Relaxed structures from a DFT study of the gas-phase oxidative addition Ir(acac)(cod) + N2H4 → Ir(acac)(NH2)2(cod); acac: acetylacetonate, cod: 1,5-cyclooctadiene

They can include metastable forms and fragments. Learned potentials proposed many of the starting structures.

A free molecule (13 C, 23 H, 1 Ir, 2 N and 2 O atoms, singlet), relaxed in ωB97X-D3(BJ):
41
pbc="F F F"
Ir -0.128 -0.487 -0.585
C 2.695 2.478 -2.077
H 2.961 1.964 -3.013
H 1.937 3.237 -2.325
H 3.586 2.97 -1.665
C 2.094 1.474 -1.122
O 1.045 0.904 -1.56
C 2.715 1.244 0.115
H 3.622 1.81 0.326
C 2.3 0.311 1.084
C 3.141 0.124 2.327
H 3.998 0.81 2.365
H 2.509 0.273 3.216
H 3.506 -0.914 2.355
O 1.269 -0.421 1.036
C -1.74 1.05 -0.462
H -1.43 1.819 -1.177
C -1.081 1.006 0.758
H -0.296 1.748 0.938
C -1.663 0.323 1.991
H -1.347 0.882 2.885
H -2.76 0.411 1.955
C -1.244 -1.152 2.148
H -0.323 -1.206 2.744
H -2.016 -1.713 2.704
C -0.972 -1.853 0.83
H -0.276 -2.696 0.886
C -1.811 -1.795 -0.288
H -1.679 -2.578 -1.038
C -3.152 -1.072 -0.295
H -3.595 -1.149 0.71
H -3.831 -1.614 -0.969
C -3.075 0.397 -0.748
H -3.881 0.988 -0.274
H -3.226 0.437 -1.832
N 1.024 -2 -1.303
H 1.562 -2.39 -0.532
H 1.722 -1.598 -1.926
N -1.013 -0.627 -2.433
H -0.531 0.1 -2.961
H -0.616 -1.496 -2.788
